Crystal	Symmetry	System	Theory	Remark	net spin moment [Bohr magnetons per atom]
Co3Zn	Imm2	on the lattice of Rh3Zn	PBEsol	-	1.2
S1 Si1 U1	P4/nmm	-	LDA (VWN)	-	0.5
NbCo2Ir intermetallic	Fm-3m	on the lattice of NbCo2Al	WC	-	0.5
iron yttrium oxide (Fe2YO)	Imma	-1.5% uniaxial strain along [010]	PBEsol	-	0.2
Pt3Ni2 intermetallic	P-1	spins ferromagnetic	HSE06	-	0.6
titanium manganese arsenide (TiMnAs)	P-62m	spins parallel	AM05	-	0.1
nickel iron oxide (NiFe3O6)	Cmmm	-4.5% uniaxial strain along [001]	AM05	-	0.4
Mn4Co8ZnIn3 intermetallic	Pm-3m	-	PBEsol	-	1.0
CsRbIrCl4Br2	I-4m2	-	optB88-vdW	doubtful: the smearing may have much effect on the result	0.0
MoCo4Pt intermetallic	F-43m	-	r2SCAN	doubtful	1.1
strontium manganese tungsten oxide (SrMnWO6)	P312	-	PBEsol	-	0.3
calcium manganese antimonide (CaMnSb2)	P4/nmm	+1.5% biaxial strain in the (001) plane	HSE06	-	0.0
F2 Ga1 Mo1 O1	P4/mmm	-	vdW-DF-cx	doubtful	0.0
C2H8MnN2O4Te2	P21/c	at 8 GPa	DD-RSH-CAM	-	0.3
Fe3Mn2Pt4Au3 intermetallic	P2/m	-	HSE06	-	1.1
barium strontium manganese oxide (BaSrMn4O6)	C2/m	-	HSE06	-	1.7
Fe4Cu3Pt2 intermetallic	Imm2	on the lattice of Fe4Pd3Pt2	r2SCAN	-	1.5
Pt2PdFe9	P4/mmm	-1.5% uniaxial strain along [001], other dimensions held	PBEsol	-	2.1
UMo4Al8 intermetallic	I4/mmm	-	r2SCAN	doubtful: the cell isn't fully relaxed	0.2
Nd2Cu2Cd intermetallic	Immm	-	SCAN+rVV10	-	1.4
calcium cobalt aluminum oxide (Ca2CoAlO6)	C2/m	-	HSE06	-	0.2
vanadium tin niobium sulfide (VSnNbS6)	Cm	-	r2SCAN+D3(BJ)	-	0.2
Np1 O1 Se1	P4/nmm	+0.8% uniaxial strain along [100]	PBEsol	-	1.0
Fe2Co2Sn	R-3m	-	PBEsol	-	1.6